First-principles data

Task: estimate the PBEsol result for Sc2Ni3Ga (P6_3/mmc, hexagonal).
Answer: formation energy per atom -0.6 eV per atom

Q: What does r²SCAN+U give for CoVO4 (P-1, triclinic)?
A: The formation energy per atom is -1.8 eV per atom.

Q: What does r²SCAN give for Ti8Ta3C11 (I4/mmm)?
A: The formation energy per atom is -0.9 eV per atom.

Task: estimate the r²SCAN+rVV10 result for La3SnSb4S12 (P1, triclinic).
Answer: formation energy per atom -1.1 eV per atom